formula, space group, case, functional, remark, result, experiment
BiCuSeO, P4/nmm, at 2.5 GPa, r2SCAN, -, calculated energy gap 0.64 eV, "BiCuSeO (ZrSiCuAs type, P4/nmm) at ambient pressure: band gap = 0.8 eV (indirect)"
FeCoSeTe, -, ultrathin sheet, PBE, doubtful, cell length a 3.754 Å; unit-cell parameter b 3.763 Å; avg. NN distance r_NN 2.338 Å; geometric thickness (center to center of the outermost atoms) 2.928 Å, -
trigonal YGa3Al2N6, P3m1, -, PET-MAD-S 1.6 (machine-learned potential), -, wavenumber of the lowest-lying optical phonon at the Brillouin zone centre (negative if imaginary) 30.43 cm-1, -
Sr2NBr, R-3m, on the lattice of Sr2NCl, optB88-vdW, -, calculated minimum direct band gap 1.826 eV, -